First-principles data

Within rVV10, an As-for-Te substitution (site 1 of 4) in MoTaSe2Te2 (space group P3m1) (1 out of 12) is found to have a DOS within ~0.4 eV of E_F of 0.638 states/eV per atom and a spin polarization around the Fermi energy of -1.05 %.

Within r²SCAN+SOC, RuMoNb6 (space group Pm-3) is found to have a DOS within ~0.4 eV of E_F of 0.945 states/eV per atom.

A neutral Al self-interstitial in Al3Ir2 (space group P-3m1) (supercell of 45 atoms) was studied in DFT-PBEsol, where its DOS within ~0.4 eV of E_F equals 0.466 states/eV per atom.

Within DFT-PBEsol, Y substituting for Ti (site 2 of 2) in D024 TiPt3 (space group P63/mmc) (1 in 12) is found to have a DOS within ~0.4 eV of E_F of 0.485 states/eV per atom.

Within BEEF-vdW, Ga3ZnAu4Y2 (space group P-4m2) is found to have a DOS within ~0.4 eV of E_F of 0.498 states/eV per atom.

Within hybrid DFT (HSE06), a neutral Ga vacancy defect in GaNiY (space group Pnma) (supercell of 24 atoms) is found to have a DOS within ~0.4 eV of E_F of 0.521 states/eV per atom.

A neutral Rh vacancy (site 4 of 4) in Sc2TaRh9 (space group P4/mmm) (48-atom cell) was studied in DFT (r2SCAN), where its DOS within ~0.4 eV of E_F equals 0.862 states/eV per atom.

Within DFT (r2SCAN), a neutral C interstitial defect in BiZr (space group P4/nmm) (supercell of 32 atoms) is found to have a DOS within ~0.4 eV of E_F of 0.551 states/eV per atom.

Within DFT-PBEsol, cerium sesquisulfide (space group Pnma) is found to have a DOS within ~0.4 eV of E_F of 2.770 states/eV per atom, a spin polarization around the Fermi energy of 70.36 % and a largest on-site spin moment of 0.772 Bohr magnetons.

Within hybrid DFT (HSE06), a neutral Y vacancy defect (6-fold site) in Y8BTe4S3 (space group R-3m) (supercell of 32 atoms) is found to have a DOS within ~0.4 eV of E_F of 0.266 states/eV per atom.

A neutral Pd vacancy defect in SnGaZn2Pd4 (space group P4/mmm) (supercell of 32 atoms) was studied in DFT-PBEsol, where its DOS within ~0.4 eV of E_F equals 0.376 states/eV per atom.

Se substituting for S (4-fold site) in Nb6SnS8 (space group P-3) (1 in 24) was studied in GFN1-xTB (tight binding), where its DOS within ~0.4 eV of E_F equals 0.835 states/eV per atom.

Within HISS, MoPd2 (space group I4/mmm) is found to have a DOS within ~0.4 eV of E_F of 0.554 states/eV per atom.

A neutral Pd vacancy in PdCuIn4 (space group I422) (24-atom cell) was studied in hybrid DFT (HSE06) (remark: doubtful), where its DOS within ~0.4 eV of E_F equals 0.332 states/eV per atom.

A neutral Hf vacancy defect in Zr2HfAl4C6 (space group R3m) (supercell of 52 atoms) was studied in DFT-PBEsol, where its DOS within ~0.4 eV of E_F equals 0.276 states/eV per atom.

Within DFT-PBEsol, Al substituting for Ni in KNi2Sb2P2 (space group Immm) (25% Al) is found to have a DOS within ~0.4 eV of E_F of 0.363 states/eV per atom.

Within r²SCAN+SOC, a Ta-for-Sc substitution in Ga2IrSc (space group P21/m) (1 out of 8) is found to have a DOS within ~0.4 eV of E_F of 0.501 states/eV per atom.

InAu4Sr2Si3 (space group P-4m2) was studied in SCAN, where its DOS within ~0.4 eV of E_F equals 0.367 states/eV per atom.

A Sb-for-Nb substitution in rock-salt niobium carbide (space group Fm-3m) (1 out of 16) was studied in optB88-vdW, where its DOS within ~0.4 eV of E_F equals 0.354 states/eV per atom.

Within hybrid DFT (HSE06), a neutral La-on-Zn antisite defect in Ga3ZnLa (space group P-1) (supercell of 30 atoms) is found to have a DOS within ~0.4 eV of E_F of 0.265 states/eV per atom.

Within DFT (r2SCAN), a neutral La-on-Sr antisite defect in LaSrSi3 (space group Cmcm) (supercell of 30 atoms) is found to have a DOS within ~0.4 eV of E_F of 0.528 states/eV per atom.

Within DFT-PBEsol, a Zn-for-Pt substitution in Pt4W (space group C2/m) (1 out of 24) is found to have a DOS within ~0.4 eV of E_F of 0.704 states/eV per atom.

Within mBEEF, Pt11CoSc6La12 (space group Amm2) is found to have a DOS within ~0.4 eV of E_F of 0.971 states/eV per atom.

A C-for-N substitution (next to 6 Sc) in Sc3ZrN4 (space group Pm-3m) (1 out of 16) was studied in DFT-PBEsol (remark: doubtful), where its DOS within ~0.4 eV of E_F equals 0.140 states/eV per atom.